Computed values

Formula & Symmetry & System & Functional & Work function Φ [eV] \\
\hline
MoAl₅(101̄1) & #167 & terminated by Al over Al, Al, Al and Mo & r2SCAN & 4.1 \\
UCr₂Al₂₀(100) & #227 & terminated by half a layer of Al over 2 Al & r2SCAN & 4.1 \\
Co₄Si(101) & #87 & terminated by Co over Co, Co and Co & r2SCAN & 4.5 \\
Y6As3PSe2 & C2/m & (11-2) surface, ending in Y6As3PSe2 over Y6As3PSe2 & r2SCAN & 3.0 \\
Y₃ZrZn₄(201) & #123 & terminated by Y over Zn and Zr & r2SCAN & 3.6 \\
Y₆Ag₅Au(001) & #65 & terminated by half a layer of Ag over 3 Y & r2SCAN & 3.6 \\
ZrRhZn & Cmcm & (010) surface, ending in half a plane of Zn over Rh & r2SCAN & 4.3 \\
CuIn2AsS2 & I-4m2 & (103) surface, ending in half a plane of In over Cu, In and S & r2SCAN & 3.8 \\